| Crystal | Functional | Calculated energy gap [eV] | measured |
|---|---|---|---|
| wurtzite indium mononitride | hybrid DFT (HSE06) | 0.54 | band gap = 0.7 eV (300 K, direct) |